Calculated properties

intermediate in the gas-phase ligand-exchange reaction Al(C2H5)F2 + Zn(C2H5)2 → Al(C2H5)2F + Zn(C2H5)F, singlet, with both the reactant and the product bonds by ωB97X-D3(BJ) → r_Zn–F (bond formed during the reaction) 2.13 Å, MBO(Zn–F) for the bond formed during the reaction 0.23